Calculated properties

Compound	Space group	System	Functional	Surface formation energy [J/m2]
Ta2NbOs	Fm-3m	(110) surface	r2SCAN meta-GGA	2.84